Calculations on the surface step with line direction [001] on the (110) plane of metallic rhodium in Fm-3m, cubic (unreconstructed, one layer high, from the vicinal (210) surface with terraces 4.0 Å wide) with GGA-PBEsol yield a lowering of the step energy by relaxation (per period) of 1 meV, a number of missing neighbours per period (within 3.20 Å, beyond the terraces') of 1, a step period of 3.77 Å and a step height of 1.33 Å.

Calculations on the close-packed step with a triangular microfacet (type B) between (111) terraces of nickel in Fm-3m, cubic (unreconstructed, one layer high, from the vicinal (331) surface with terraces 5.0 Å wide) with GGA-PBEsol yield a lowering of the step energy by relaxation (per period) of 50 meV, a number of missing neighbours per period (within 2.94 Å, beyond the terraces') of 2, a step period of 2.45 Å and a step height of 2.00 Å.